Ga$_4$Cr in C2/m, #12, -1% equibiaxial strain in (001) by DFT (PBEsol) => density of states within about 0.4 eV of the Fermi level 0.497 states/eV per atom, largest spin moment on one atom 2.459 μB
Ni$_4$PtPdFe$_2$ in Pmm2, #25 by EAM (force field) => shear modulus (Hill average) 53.90 GPa, Young's modulus (Hill average) 146.1 GPa, Poisson's ratio (Hill average) 0.355, longitudinal speed of sound in a polycrystal 4.607 km/s, transverse speed of sound in a polycrystal 2.184 km/s, elastic Debye temperature 320.4 K
Zn$_4$MgS$_4$Se in R3m, #160, uniaxial [0001] strain of +3% by DFT (PBEsol) => electron effective mass 0.15 electron masses
LaRu3GeSi in P63/mmc by SevenNet-l3i5 (machine-learned potential) => formation energy -0.59 eV per atom